Within r2SCAN+rVV10, the neutral point defect V_Si (site 6 of 7) in GeSi13 [Imm2, #44] (70-atom supercell, Ge-rich conditions) is found to have a defect formation energy of 3.56 eV.

Within SevenNet-0 (machine-learned potential), the neutral point defect Cu_i in GeSe [Cm, #8] (30-atom supercell, Ge-rich conditions) is found to have a defect formation energy of 0.03 eV.

Within r2SCAN+D3(BJ), a neutral Te-on-Se antisite (site 1 of 3) in Cd4Hg2Se3Te3 [P3m1] (36-atom cell, from the pure elements) is found to have a defect formation energy of 0.30 eV.

Within r2SCAN, a neutral Sn-on-Ge antisite (site 3 of 3) in SnGe3S2Se2 [R3m] (32-atom cell, from the pure elements) (remark: doubtful: it relaxed to a cell whose proportions differ from the given one's by over 8%) is found to have a defect formation energy of -0.37 eV.

The neutral point defect V_Sn (next to 2 S and 4 Se) in ordered SnS0.75Se0.75Te0.5 [Pm, #6] (24-atom simulation cell, with respect to the elemental phases) was studied in LDA (remark: doubtful: it includes the strain energy of another functional's geometry), where its defect formation energy equals 3.38 eV.

Within r2SCAN, the neutral point defect P_Ga (next to 4 P) in Ga6P4SbAs [C222, #21] (48-atom simulation cell, with respect to the elemental phases) is found to have a defect formation energy of 3.01 eV.

Within BLYP, the neutral point defect La_Zn (site 1 of 3) in InZn4Ag3La2 [P-4m2, #115] (30-atom simulation cell, with respect to the elemental phases) (remark: doubtful: it includes the strain energy of another functional's geometry) is found to have a defect formation energy of 1.66 eV.

Within r2SCAN+D3(BJ), a neutral Ag vacancy in NaAg3S2 [Fd-3m] (24-atom cell, from the pure elements) (remark: doubtful: it includes the strain energy of another functional's geometry) is found to have a defect formation energy of 0.98 eV.

Within MACE-MPA-0 (machine-learned potential), the neutral point defect Au_Al (5-fold site) in Al3AuPd4La2 [P-4m2, #115] (40-atom simulation cell, with respect to the elemental phases) is found to have a defect formation energy of 0.43 eV.

The neutral point defect V_Mn in GaFeMn2 [Fm-3m, #225] (32-atom simulation cell, with respect to the elemental phases) was studied in PBEsol, where its defect formation energy equals 1.03 eV.

The neutral point defect V_Ni (site 1 of 4) in Ni9FeZr2 [P4/mmm, #123] (48-atom simulation cell, with respect to the elemental phases) was studied in PET-OMat-S (machine-learned potential), where its defect formation energy equals 1.92 eV.

The neutral point defect S_i in ordered Hf0.5Zr0.5S2 [C2/c, #15] (36-atom simulation cell, with respect to the elemental phases) was studied in HSE06+D3(BJ) (remark: doubtful: it includes the strain energy of another functional's geometry), where its defect formation energy equals 0.83 eV.

Within SevenNet-0 (machine-learned potential), the neutral point defect V_Se (6-fold site) in HfSe5 [Cmcm, #63] (36-atom supercell, Hf-rich conditions) (remark: doubtful: it includes the strain energy of another functional's geometry) is found to have a defect formation energy of -0.43 eV.

Within r2SCAN, a neutral Sn vacancy in CuSnSb [P3m1] (27-atom cell, from the pure elements) (remark: doubtful) is found to have a defect formation energy of 0.74 eV.

Within vdW-DF2, the neutral point defect S_Se in VMoS3Se [Pmm2, #25] (24-atom simulation cell, with respect to the elemental phases) (remark: doubtful: it includes the strain energy of another functional's geometry) is found to have a defect formation energy of -0.98 eV.

Within optB88-vdW, the neutral point defect V_As in BiK3As6Se12 [P-3, #147] (44-atom simulation cell, with respect to the elemental phases) (remark: doubtful: it includes the strain energy of another functional's geometry) is found to have a defect formation energy of 1.56 eV.